Computed values

Mn occupying Sc sites at the coincidence-lattice interface of Al<sub>3</sub>Sc(111) against N-terminated TiN(111), solute coverage 1 atom per 0.87 nm², 1:4 coincidence cell, 0° rotation, TiN strained -3.4% and -3.4% / RPBE (remark: not checked against measurements; an idealized interface, with no sites tried inside the TiN) / minimum segregation energy over all sites, relative to a substitutional site in bulk Al<sub>3</sub>Sc (negative if bound): -0.22 eV
W substituting for Al at the Σ3 (112)[1-10] symmetric tilt grain boundary in L12 Al3Sc, substituting for Al 0.9 Å from the boundary plane, one solute atom per 1.64 nm² / r2SCAN (remark: not checked against measurements) / E<sub>seg</sub> relative to a substitutional site in bulk Al<sub>3</sub>Sc (negative if bound): 0.20 eV